First-principles data

1. Ga2GeO5 (Pnnm): HSE06 with spin-orbit coupling where it matters, over all directions mean electron effective mass 0.33 electron masses
2. KYS2(10-14) covered by Fe3C(110): r²SCAN+rVV10 shortest distance across 2.25 Å, interface dipole 1.32 eV
3. film of Co(0001) on TiO2(100) (rutile type): r²SCAN+rVV10 (remark: this method failed a lab check: a work of adhesion's change between two substrates) work of separation 1.11 J/m², work of adhesion (at most twice the metal's surface energy) 1.11 J/m², contact angle 124 degrees
4. film of Re(0001) on Al2O3(01−12) (corundum type): r²SCAN+rVV10 spacing 2.18 Å
5. Cu2SnS3(010) covered by ZrMo2(110): r²SCAN+rVV10 shortest distance across 2.32 Å, interface dipole -1.02 eV
6. ScAl3(110)/Al2TiO5(010) stack: r²SCAN+rVV10 with HSE06 band edges (remark: this method failed a lab check: a barrier's change between two metals on one substrate) electron barrier 0.377 eV, hole barrier 4.34 eV
7. AlAsO4(0001) covered by AlPO4(0001): r²SCAN+rVV10 shortest distance across 1.74 Å
8. Sb3Ni on an amorphous ZrO2 substrate: r²SCAN with HSE06 band edges (remark: a learned potential made the glass; doubtful) hole barrier 3.21 eV